First-principles data

HSE06 run on monoclinic HfO2 (P21/c), Sr on Hf's site next to W on Hf's site, charge +1, spin 1/2, about C1 symmetry, nucleus: O with 2 Hf at 2.03 to 2.08 Å, 1 O at 2.07 Å and 1 Sr at 2.37 Å, with the most spin (remark: this charge is never the stable one) finished: principal component of A(¹⁷O) with the smallest absolute value = 29.0 MHz, oxygen-17 hyperfine interaction tensor eigenvalue with the middle absolute value = 30.8 MHz, largest-magnitude principal value of the ¹⁷O hyperfine tensor = -230 MHz, core-polarization contribution to the ¹⁷O isotropic hyperfine coupling constant = 74.6 MHz
HSE06 run on monoclinic zirconium(IV) oxide, calcium substitutional on zirconium complexed with a chlorine substitutional on oxygen, charge 0, spin 1/2, on the O site with 3 Zr at a mean 2.09 Å, about C1 symmetry, nucleus: O with 3 Zr at 2.06 to 2.18 Å, 2.44 Å from the atom with the most spin (remark: this charge is never the stable one) finished: principal component of A(¹⁷O) with the smallest absolute value = -7.82 MHz, oxygen-17 hyperfine interaction tensor eigenvalue with the middle absolute value = -8.29 MHz, largest-magnitude principal value of the ¹⁷O hyperfine tensor = -53.6 MHz, core-polarization contribution to the ¹⁷O isotropic hyperfine coupling constant = 12.7 MHz